crystal  system  theory  remark  shortest bond length Ti-Cl [Å]  longest bond length Ti-Cl [Å]  shortest bond length Ti-O (to the surface) [Å]  longest bond length Ti-O (to the surface) [Å]  height above the adsorbate-free surface's top heavy atom [Å]
(111) surface of TiN with a full oxygen overlayer where the next nitrogen layer would lie and hydrogen on every third oxygen atom  Ti atom (in Cl3Ti; bonded to 3 Cl, and to 3 O of the surface) of the adsorbed product of the step O-H* + TiCl4 → O-TiCl3* + HCl, adsorbed at an areal density of 1.08/nm²  r²SCAN+rVV10  an idealized termination; the product may have lower forms  2.22  2.32  2.09  2.16  1.4